Computed values

PBEsol gives the band of the umbrella of CH3 bonded to O (2 modes per cell) at the reacting site after the step O-Hf(OMe)3* + H2S → O-Hf(OMe)2(SH)* + MeOH (earlier: Hf(OMe)4 monomer binds at O-H and loses OMe as MeOH) on α-cristobalite SiO2(101) slab bearing 4.9 single silanols (≡Si-OH) per square nanometer of surface (cell area 1.6 nm²) (remark: not checked against measurements; the product may have lower forms) an infrared band strength per cell for out-of-plane polarisation of 0.3 km/mol. rev-vdW-DF2 gives the band of the Si-N stretch of NH2 bonded to Si (mixed with the motion of the slab's own bonds; 4 modes per cell) at the reacting site before the step N-H* + HfCl4 → N-HfCl3* + HCl on a-Si3N4 surface (4.3 NH2 nm⁻², 4.3 NH nm⁻²) (cell area 1.2 nm²) (remark: not checked against measurements; one small patch, and a learned potential made the glass) an infrared band strength per cell for out-of-plane polarisation of 40 km/mol. r²SCAN+rVV10 predicts that the band of the Si-H stretch of SiH bonded to three Si (one mode per cell) at the reacting site after the step BH3(g) → BH2* + H* (at two neighbouring top atoms (bare Si and bare Si)) on otherwise H-terminated Si(111) (cell area 1.2 nm²) (remark: not checked against measurements; the product may have lower forms) has an infrared band strength per cell for out-of-plane polarisation of 11 km/mol. PBEsol gives the band of the bend of OH bonded to Ga and In (the higher in wavenumber of 2 such; one mode per cell) at the reacting site before the step O-H* + Si(OEt)4 → O-Si(OEt)3* + EtOH on amorphous InGaZnO4 with 6.9 OH/nm² (cell area 1.2 nm²) (remark: not checked against measurements; one small patch, and a learned potential made the glass; rough, from few k-points) an IR intensity per cell summed over both in-plane directions of 140 km/mol. rev-vdW-DF2 predicts that the band of the Hf-Cl stretch of Cl bonded to Hf (mixed with the antisymmetric Hf-O stretch of OH bonded to two Hf; the higher in wavenumber of 2 such; one mode per cell) at the reacting site after the step O-HfCl3* + H2O → O-HfCl2(OH)* + HCl (earlier: HfCl4 binds at O-H and loses Cl as HCl) on amorphous HfO2 with 6.7 OH/nm² (cell area 1.2 nm²) (remark: not checked against measurements; one small patch, and a learned potential made the glass; the product may have lower forms; less sure, as it couples to atoms that were held) has an infrared band strength per cell for out-of-plane polarisation of 27 km/mol. PBEsol predicts that the band of the umbrella of CH3 bonded to Si (3 modes per cell) at the reacting site before the step O-SiMe3* + ZnEt2 → O-ZnEt* + SiMe3Et (earlier: SiMe3(NMe2) binds at O-H and loses NMe2 as HNMe2) on hydroxylated α-Al2O3(0001) with a bridging OH density of 15.3 nm⁻² (cell area 1.4 nm²) (remark: not checked against measurements; rough, from few k-points) has an IR intensity per cell summed over both in-plane directions of 99 km/mol. rev-vdW-DF2 predicts that the band of the antisymmetric Ru-C stretch of CH2 bonded to three Ru (mixed with the twist of CH2 bonded to three Ru; the higher in wavenumber of 2 such; one mode per cell) at the reacting site after the step Me* → CH2* + H* (earlier: Me is adsorbed alone) on clean Ru(0001) (cell area 1.0 nm²) (remark: not checked against measurements; the product may have lower forms) has an infrared band strength per cell for out-of-plane polarisation of 0.0 km/mol. PBEsol predicts that the band of the in-plane vibration of H bonded to three Mo (mixed with the up-and-down vibration of H bonded to three Mo; 2 modes per cell) at the reacting site after the step NH2* → NH* + H* (earlier: NH2 is adsorbed alone) on bare Mo(110) (1.1 nm² cell) (remark: not checked against measurements; the product may have lower forms) has an infrared band strength per cell for out-of-plane polarisation of 0.2 km/mol.